Simulation summary

DFT (PBEsol) predicts that Mg substituting for Sc in Ra2ScSbO6 (Fm-3m) (1 in 4) has a substitution energy of 4.4 eV. DFT (r2SCAN) gives the (100) surface of Ti2W2CN (I-4m2) (8.4 Å film) a theoretical electronic band gap of 0.0 eV. WC predicts that monoclinic Mo5Nb(010) surface (C2/m, No. 12) (4.5 Å thick layer) has a mean density of states in a window of roughly ±0.2 eV centred on E_F of 1.172 states/eV per atom. DFT (PBEsol) predicts that tetragonal manganese mononitride (I4/m, No. 87) has a heat of formation of -0.4 eV per atom. DFT (PBEsol) gives Sc3Zn8Al (R3m) a mean density of states in a window of roughly ±0.4 eV centred on E_F of 0.665 states/eV per atom. DFT-LDA gives neutral interstitial tellurium in tetragonal AsLa2Te (P4/mmm, No. 123) (32-atom simulation cell) a mean density of states in a window of roughly ±0.4 eV centred on E_F of 0.444 states/eV per atom. HSE06+D3 gives Ba4Te3SeS4 (Cm) (remark: doubtful: the cell and its end members may not have kept one structure) a mixing energy relative to BaSeS and BaTeS in the Cmcm structure of 1.107 meV/atom. hybrid DFT (HSE06) gives B20 nickel monosilicide (P2_13, No. 198) a mean density of states in a window of roughly ±0.4 eV centred on E_F of 0.237 states/eV per atom. BEEF-vdW gives the (100) surface of SrAg2Zn2 (P4/nmm) (4.5 Å film) (remark: doubtful: it includes the strain energy of another functional's geometry) a γ_surf of 0.6 J/m². MACE-MPA-0 (machine-learned potential) predicts that orthorhombic Ag2Al8Cu3 (Cmmm, No. 65) has a volume per atom of 17 A^3/atom. HSE06+D3(BJ) predicts that a nanosheet of monoclinic HfSe3TeV (Cm, No. 8) (2L) (remark: doubtful) has a work function of 5.8 eV. HSE12s predicts that orthorhombic O5Sr2Zn3 (Immm, No. 71) has a theoretical minimum direct band gap of 2.848 eV and a hole effective mass m_h* harmonically averaged over directions of 1.241 m₀. Measurements on undoped In2Ge2O7 (C2/m) find a band gap of 4.43 eV. DFT (PBEsol) gives Bi substituting for Ge in thortveitite-type In2Ge2O7 (C2/m) (1 in 6) (remark: doubtful) a theoretical maximum gap around the Fermi energy of 0.806 eV. MACE-MPA-0 (machine-learned potential) predicts that the (110) surface of TaMn4Al3 (P4/mmm) (8.5 Å film) has a γ_surf of 1.9 J/m². SevenNet-l3i5 (machine-learned potential) predicts that tetragonal Ga2Ni2Sr (P4/nmm, No. 129) has a volume per atom of 18 A^3/atom. GW (G0W0 from PBEsol) predicts that a nanosheet of monoclinic Ga3InSSe3 (Pm, No. 6) (2L) has a theoretical electronic band gap of 2.6 eV. DFT-LDA gives a neutral tin-on-silicon antisite defect (site 5 of 5) in orthorhombic Si11Sn (C222, No. 21) (24-atom supercell, Sn-rich conditions) (remark: doubtful: it includes the strain energy of another functional's geometry) an E_f of 0.5 eV. Experimentally, GeS (Pnma) has a formation enthalpy of -69 kJ/mol (298 K). hybrid DFT (HSE06) gives GeS (P63mc) (remark: doubtful: it includes the strain energy of another functional's geometry) a heat of formation of -0.1 eV per atom. hybrid DFT (HSE06) gives rhombohedral CHf2Mg (R-3m, No. 166) a theoretical electronic band gap of 0.0 eV. hybrid DFT (HSE06) gives tetragonal Au2InZn2 (I4/mmm, No. 139) (remark: doubtful: it includes the strain energy of another functional's geometry) a heat of formation of -0.2 eV per atom. optB86b-vdW predicts that tetragonal Al3PdSr(100) surface (I4mm, No. 107) (6.5 Å thick layer) (remark: doubtful: it includes the strain energy of another functional's geometry) has a γ_surf of 1.2 J/m². AM05 gives orthorhombic MnNi3Rh3Ta (Amm2, No. 38) (remark: doubtful: it includes the strain energy of another functional's geometry) a heat of formation of -0.3 eV per atom. DFT (r2SCAN) gives monoclinic F6In2Ti(010) surface (C2/m, No. 12) (3.8 Å thick layer) a γ_surf of 0.2 J/m². hybrid DFT (HSE06) gives monoclinic As2Pd8Pt(110) surface (C2/m, No. 12) (3.8 Å thick layer) a work function of 4.8 eV. vdW-DF-C09 gives a neutral vacant molybdenum site in orthorhombic MoSi4Ti3 (Cmc2_1, No. 36) (32-atom simulation cell) a mean density of states in a window of roughly ±0.4 eV centred on E_F of 0.502 states/eV per atom. hybrid DFT (HSE06) gives monoclinic NbNi2Pt6(100) surface (C2/m, No. 12) (11.0 Å thick layer) a theoretical electronic band gap of 0.0 eV. PET-OMAD-S (machine-learned potential) predicts that a neutral vacant tungsten site (14-fold site) in tetragonal AlNb5W4 (P4/mmm, No. 123) (pure-element reservoirs, 40-atom supercell) has an E_f of 2.4 eV. hybrid DFT (HSE06) gives a neutral vacant arsenic site (next to 2 La and 4 Y) in orthorhombic As4LaY3 (Cmmm, No. 65) (pure-element reservoirs, 48-atom supercell) (remark: doubtful: it includes the strain energy of another functional's geometry) an E_f of 3.4 eV. r2SCAN+SOC gives a tin-on-gallium substitution in tetragonal Al3As2GaSb2 (P-4m2, No. 115) (1/4 substitution) a theoretical maximum gap around the Fermi energy of 0.833 eV and a theoretical HOMO-LUMO gap of 0.000 eV. DFT (r2SCAN) predicts that a neutral zinc-on-indium antisite defect in orthorhombic InMg5Zn2 (Fmmm, No. 69) (32-atom simulation cell) has an average outward breathing displacement of the defect's nearest neighbours of -0.087 Å and a largest displacement of a host atom of 0.122 Å. hybrid DFT (HSE06) predicts that tetragonal Br2CsF2Rb(110) surface (I4mm, No. 107) (11.8 Å thick layer) has a theoretical electronic band gap of 4.0 eV. DFT (r2SCAN) predicts that the (11-20) surface of CoAgCu5 (R3m) (5.2 Å film) has a magnetic moment per atom of 0.3 μB per atom.